RPBE//r²SCAN+rVV10 predicts that a neutral S atom on As's site in AlAs(110) surface without adsorbates (slab model with a 1.36 nm² lateral cell) (remark: r2SCAN+rVV10 missed its lab check; may include the trapping of the dopant's carrier) has a surface segregation energy from the 6th atomic layer, negative if favorable of -0.67 eV, a ΔE_seg from layer 6 to layer 2, negative when the atom prefers layer 2 of -0.08 eV, a total-energy difference E_3rd layer − E_6th layer of -0.29 eV and a segregation energy to the 4th atomic layer from the 6th (negative = energetically favored) of -0.25 eV.
harmonic transition-state theory on optB88-vdW//rev-vdW-DF2 predicts that the reaction CH3CH2OH* → CH3CHOH* + H* on Mo(110) precovered with 2.3 (EtCp) per nm² (1.75 nm² cell) (remark: the same calculation in rev-vdW-DF2 missed its lab check on clean surfaces' barriers) has a log10 of the rate constant of the forward reaction in s⁻¹ at 200 °C of 2.4, a log10 of the rate constant of the forward reaction in s⁻¹ at 300 °C of 3.9, a log10 of the rate constant of the forward reaction in s⁻¹ at 400 °C of 5.0, a log10 of the reverse rate constant in s⁻¹ at 300 °C, per site at unit coverages of -0.4 and a log10 of the probability of reaction per impinging gas molecule at 300 °C, provided the layer does not block it of -7.3.
HSE06 gives a Si atom (bonded to 2 O at 1.62 to 1.84 Å and 2 C at 1.85 to 1.87 Å; 1.9 Å from the defect's centre; 0.7 Å into the 4H-SiC from the interface) at a C vacancy (charge +2; 0.8 Å into the 4H-SiC from the interface) in a stack of SiO2 on 4H-SiC(11-20) (remark: one small model of the interface; atoms move off their sites) a ground-state intrinsic atomic orbital (IAO) charge on the silicon atom of 1.43 e.
r²SCAN+rVV10 predicts that the reaction N2(g) → N2* (addition to dangling bonds; one N atom bonds to each site) at two top atoms that face each other across a trough (bare Si and bare C) on 4H-SiC(11-20) with all other sites capped by H (slab model with a 1.07 nm² lateral cell) has a bond distance of the new N-Si bond in the product state of 1.82 angstrom and a bond distance of the new N-C bond in the product state of 1.58 angstrom.
HSE06 predicts that Sn on Al's site in MgAl2O4 spinel in Fd-3m (remark: this method missed its lab check) has a max. stable charge state q of 1 e.
HSE06 on r²SCAN geometries gives the C vacancy at the 90° Shockley partial in C in Fd-3m (Burgers vector 1/6⟨112⟩, line along ⟨110⟩, glide plane (111), core structure: glide set, with the double-period reconstruction, one defect per 10.1 Å of line) (remark: not checked against measurements) a lowest-formation-energy charge state in the dislocation core, E_F at midgap of 0.00 e, a stable q (bulk site, E_F − E_V = E_g/2) of -1 e, an ε(+1/0) − E_VBM,bulk at the core of 0.27 eV, an ε(0/-1) − E_VBM,bulk at the core of 2.81 eV, an ε(-1/-2) − E_VBM,bulk at the core of 4.13 eV and a +2/+1 charge-state transition energy in the bulk crystal, away from the dislocation, referenced to the bulk valence band edge of 0.24 eV.
HSE06 predicts that a pair made of a calcium atom occupying a hafnium lattice site and a tin atom occupying a hafnium lattice site in monoclinic hafnia in #14 (charge -1, spin 1/2, about C1 symmetry, nucleus: O with 1 Sn at 2.00 Å, 1 Hf at 2.09 Å, 1 O at 2.16 Å and 1 Ca at 2.44 Å, with the most spin) (remark: this charge is never the stable one) has an a_iso(¹⁷O) of -47.4 MHz, an electron–nuclear dipolar coupling constant T for ¹⁷O (A∥ = A_iso + 2T) of -79.3 MHz, a spin density integrated over the atom's Voronoi cell of 0.492 electrons, a site-projected net spin of s character (PAW sphere) of 0.009 electrons and a p-projected spin magnetization within the atom's PAW sphere of 0.419 electrons.
HSE06 predicts that a pair made of a gallium atom occupying an aluminum lattice site and a magnesium atom occupying an aluminum lattice site in theta-aluminum oxide in #12 (charge 0, spin 1/2, on the Al site with 4 O at a mean 1.77 Å and the Al site with 6 O at a mean 1.93 Å, about C1 symmetry, nucleus: O with 3 Al at 1.76 to 1.90 Å, 2.92 Å from the atom with the most spin) (remark: HSE06, which gave the structure, may spread the hole too far) has an a_iso(¹⁷O) of -6.77 MHz, an electron–nuclear dipolar coupling constant T for ¹⁷O (A∥ = A_iso + 2T) of -7.09 MHz, a ¹⁷O quadrupole coupling constant of 2.41 MHz, an asymmetry parameter η of 0.26, a spin density integrated over the atom's Voronoi cell of 0.038 electrons and a site-projected net spin of s character (PAW sphere) of 0.001 electrons.
HSE06 gives a germanium atom occupying a cadmium lattice site in zinc-blende cadmium telluride in #216 (μ_tot(q = +2) = 0 μB, μ_tot(q = +1) = 1 μB) a (2+/1+) level relative to the valence band maximum of 0.53 eV and a (2+/1+) level's depth below the conduction band minimum of 0.99 eV.
HSE06 predicts that P on Si's site in β-Si3N4 in P63/m (charge -3, P relaxed off the site, like an interstitial beside a vacancy) has a 3rd shortest P–N distance, counting neighbors of P and of its unrelaxed position of 2.80 angstrom, a stretching constant k(P–N) for the 3rd nearest N among atoms neighboring P or its starting site of 1.2 eV/Å², a 4th shortest P···N contact distance among N atoms adjacent to P or to its initial position of 3.57 angstrom and a radial force constant for the 4th shortest P–N contact (counting N atoms neighbouring P or its unrelaxed site) of -0.4 eV/Å².
rev-vdW-DF2 predicts that Al(N(CH3)2)F2(ads) on NiAl(100) with outermost Al layer has a ΔE_ZPE upon adsorption of 0.02 eV, a Δφ on adsorption at 1.0 nm² per adsorbate of 0.11 eV and a largest harmonic frequency of the adsorbed species of 2985 cm^-1.
TASK on r²SCAN geometries predicts that heavily beryllium-doped AlSb (F-43m, 1.1×10²¹ dopant atoms/cm³ on 6.25% of the aluminum sites) (ordered doping with neutral centers, lattice parameters constrained to undoped r2SCAN+rVV10 values, excluding spin-orbit coupling) (remark: the same calculation in HSE06 missed its lab check) has a calculated energy gap change due to doping, between the band edges of host character of -0.038 eV.
HSE06 on r²SCAN geometries gives a Zn atom (bonded to 4 O; 3.77 Å from the defect) at two interstitial H from a split H2 (charge 0; as one H on metal and a hydroxyl; the metals nearest to either H are Zn at 1.6 Å, Zn at 2.4 Å, Zn at 2.4 Å, Zn at 2.5 Å and In at 2.6 Å) in amorphous In-Zn oxide (In:Zn = 1:2) (remark: such values missed their lab check; a learned potential made the glass) a ⁶⁷Zn C_Q of 16.5 MHz.
r²SCAN+rVV10 with HSE06 band edges + a hydrogenic model with r²SCAN's band mass gives a nitrogen atom occupying a sulfur lattice site in galena (lead(II) sulfide) (dopant-favourable growth limit, (Δμ_N, Δμ_S) = (-1.03, -1.34) eV with respect to the elements) (remark: not checked against measurements) a formation energy E_f of the defect with charge 0 for a Fermi level at the top of the valence band of 3.31 eV.
TASK gives O vacancy with added F near the amorphous SiO2/amorphous InGaZnO4 interface (0.1 Å into the a-SiO2 from interface 2) (remark: one site in one model; a metastable level in HSE06; the glass itself may hold the carrier; the same calculation in HSE06 missed its lab check) a 0/-1 CTL referenced to the VBM of amorphous InGaZnO4 of 1.50 eV.
r2SCAN gives B on Al's site next to Ge on Al's site in wurtzite AlN in P63mc (charge +1, atom: N with 1 B at 1.78 Å, 1 Ge at 1.91 Å and 2 Al at 1.96 Å, 1.8 Å from the defect) a ground-state Bader charge of N of -2.04 e and a Bader charge difference Δq of N (defective minus pristine crystal) of 0.37 e.
r²SCAN ΔSCF on r²SCAN+rVV10 geometries predicts that a C atom (bonded to H and 2 C; C-C 1.38 to 1.39 Å; one of 2 alike) of intact adsorbed pyridine on bare GaN(10-10) (coverage 1.01 per nm²) (remark: not checked against measurements; less sure, as electrons probably drifted into a level that the hole pulls down) has a core-level C 1s binding-energy shift (relative to C bonded to H and 2 C in gaseous pyridine, the lower in binding energy of 2 such) of 0.33 eV, an initial-state part of the C 1s shift (relative to C bonded to H and 2 C in gaseous pyridine, the lower in binding energy of 2 such) of 1.61 eV and a final-state (screening) part of the C 1s shift (relative to C bonded to H and 2 C in gaseous pyridine, the lower in binding energy of 2 such) of -1.28 eV.
harmonic transition-state theory on RPBE//rev-vdW-DF2 gives Ta(CH3)2(ads) → Ta(CH2)(CH3)(ads) + H(ads) on ε-TaN(10-11) (N termination) a log10 of the rate constant of the forward reaction in s⁻¹ at 200 °C of 8.2, a log10 of the rate constant of the forward reaction in s⁻¹ at 300 °C of 9.0, a log10 of the rate constant of the forward reaction in s⁻¹ at 400 °C of 9.7 and a log10 of the reverse rate constant in s⁻¹ at 300 °C, per site at unit coverages of 6.5.
RPBE//r²SCAN+rVV10 predicts that the reaction NH3 → NH2* + H* (dissociative adsorption) on bare β-Ga2O3(010) (slab model with a 1.37 nm² lateral cell) (remark: r2SCAN+rVV10 missed its lab check on barriers) has a barrier height referenced to the adsorbed state of 0.75 eV, a ΔE‡ measured from the infinitely separated reactants of -0.55 eV and an energy barrier of the reverse step of 1.20 eV.
PBEsol on HSE06 geometries predicts that Ag on In's site in bixbyite In2O3 in Ia-3 (charge +1, spin 1/2, on the In site with 6 O at a mean 2.18 Å, about Ci symmetry, nucleus: O with 1 Ag at 2.04 Å and 3 In at 2.21 to 2.26 Å, 2.04 Å from the atom with the most spin, mean of 4 alike) has an a_iso(¹⁷O) of -7.74 MHz, an electron–nuclear dipolar coupling constant T for ¹⁷O (A∥ = A_iso + 2T) of -5.97 MHz, a ¹⁷O quadrupole coupling constant of -6.69 MHz and a spin density integrated over the atom's Voronoi cell of 0.034 electrons.
HSE06 predicts that Sb on Ga's site in CuAu-I ordered InGaAs2 in P-4m2 (an ordered alloy, in its lowest form at each charge) (remark: not checked against measurements) has a relaxation volume in charge state +1 with the Fermi level at the valence band maximum of 19.8 Å³, an Ω_rel for q = +1 with E_F at the conduction-band minimum of 36.5 Å³, a dΔE_f/dε for (001) in-plane biaxial strain (positive in tension), q = +1, ε_F = 0 at the VBM of -127 meV/% and a slope of defect formation energy vs. tensile strain, uniaxial stress loading along tetragonal [100], charge +1, Fermi level at VBM of -62 meV/%.
r2SCAN gives platinum diffusion via vacancies in AlIr in #221 (substitutional on the Ir site, paired with V_Ir) (remark: not checked against measurements; the ideal crystal is unstable in this method) a solute–vacancy binding enthalpy at 0 K (positive when the pair is bound) of 0.19 eV.
HSE06 predicts that a near-interface Si dangling bond with two Si and one Ge back-bonds at SiO2 on Si-strained Si0.75Ge0.25(110) (0.8 Å into the Si0.75Ge0.25 from interface 2, total charge +1, reaction: Si-H → bare Si + H in a nearby bond) (remark: one path at one site in one model; an end point may not be fully relaxed; more than one step, with one saddle converged; this method missed its lab check) has an E_TS relative to neutral passivated site + hole at Si0.75Ge0.25 VBM of 2.46 eV.
HSE06 on r²SCAN+rVV10 geometries predicts that rs-ZnO with 4.17% Ce and 4.17% charge-compensating vacancies on the cation sites (stress-free, Zn44Ce2O48 SQS supercell, one configuration) (remark: the same calculation in r2SCAN+rVV10 missed its lab check) has an energy relative to the wurtzite phase of 217.8 meV per formula unit.
a collision-limit estimate on ωB97M-V//PBE0-D3(BJ) predicts that the gas-phase reaction Co(triaz)2 → Co(triaz) + triaz (triaz: 1,3-diisopropyltriazenido) (remark: not checked against measurements; a ground state's spin is unsure) has an upper-bound log10 k(p→∞) at 200 °C, with k in s⁻¹ of -22.1, an upper-bound log10 k(p→∞) at 300 °C, with k in s⁻¹ of -14.7 and an upper-bound log10 k(p→∞) at 400 °C, with k in s⁻¹ of -9.4.
LDA predicts that Mg,W-codoped polar orthorhombic Hf0.5Zr0.5O2 (Pca2₁) with 3.12% Mg and 3.12% W on the cation sites (stress-free boundary conditions, one quasirandom Hf15Zr15MgWO64 simulation cell, whole-cell polarization switching that swaps polar and spacer layers) (remark: not checked against measurements) has a relative energy of the reversed state (initial state = 0, dopants not redistributed) of -0.8 meV per formula unit and a spontaneous polarisation along c, taken as half the switched charge of 56.0 μC cm⁻².
HISS gives a regular Hf atom (as a self-trapping site) near the interface of HfO2/SiO2 on Si0.75Ge0.25(001) strained to Si (0.7 Å into the amorphous SiO2 from interface 2, the first interface of SiO2 with HfO2, at a site bonded to 5 O) (remark: one site in one model; shallow levels aren't counted) a stable charge state across the Si0.75Ge0.25 band gap of 0.00 e.
r²SCAN+rVV10 gives a 2-atom Ta cluster on bare C54-TiSi2(001) (lowest form found, including any reaction with the surface) (remark: may include a change of the surface itself; it reacts with the surface, and a lower structure may well be missing; the thin slab distorts; the surface is metastable, as it has a lower form) a smallest Ta-Ta separation within the cluster of 2.94 angstrom, a d_min to surface Si of 2.57 angstrom, a Σq_Bader over the cluster atoms of 1.17 e, a net Hirshfeld spin moment of the cluster of 0.0 μB and a binding energy of the cluster to the surface, relative to the free cluster in the same frozen geometry (positive if bound) of 15.11 eV.
r²SCAN+rVV10 predicts that the reaction O-H* + O-ZnCl* → (O)2Zn* + HCl (later ligand exchange; following O-H* + ZnCl2 → O-ZnCl* + HCl; the grafted Zn is bonded to one O and one OH of the surface) on hydroxylated wurtzite ZnO(0001) bearing 5.6 bridging OH groups per nm² (simulation box cross-sectional area: 1.08 nm2) (remark: the polar slab has an unscreened field; the saddle may be that of another motion; so low a frequency is only rough) has a lower bound for the imaginary frequency ν‡ at the saddle point of 133 cm^-1.
rev-vdW-DF2 predicts that an ordered monolayer of the alkyne C12H5F17 (R-C≡CH → RCC* + ½ H2, R = 1H,1H,2H,2H-perfluorodecyl) on bare Rh(111) surface (areal density 2.3 nm⁻², 1-molecule supercell) (remark: this kind of calculation missed its lab check; such changes were mostly too negative) has a ΔΦ of -0.04 eV.
HSE06 gives sulfur on a lattice site in diamond-cubic germanium in #227 (minimum-energy configuration at every charge state) a change in defect formation energy at -1.5% volumetric strain under hydrostatic deformation, charge state +2, Fermi level at the VBM of 25 meV, a change in defect formation energy at +1.5% volumetric strain under hydrostatic deformation, charge state +2, Fermi level at the VBM of -26 meV, a ΔE_f at -2% biaxial strain in the (001) plane, lowest-energy defect orientation, q = +2, E_F = E_VBM of 230 meV, a ΔE_f at +2% biaxial strain in the (001) plane, lowest-energy defect orientation, q = +2, E_F = E_VBM of 296 meV, an E_form(ε = -1%) − E_form(ε = 0), uniaxial σ ∥ [110], q = +2, E_F = E_V, lowest-energy orientation of 145 meV and an E_form(ε = +1%) − E_form(ε = 0), uniaxial σ ∥ [110], q = +2, E_F = E_V, lowest-energy orientation of 74 meV.
HSE06 gives a Ga dangling bond (backed by three N) with Si in place of the Ga near the interface of SiO2 on GaN(1-100) (0.6 angstroms inside the GaN from interface 1) (remark: one site in one model; a hybrid's energy for a metal is a doubtful reference; not checked against measurements) a passivation reaction energy (negative if exothermic) exchanging atoms with Si and α-Ga (Fermi level at mid-gap of GaN) of -0.03 eV.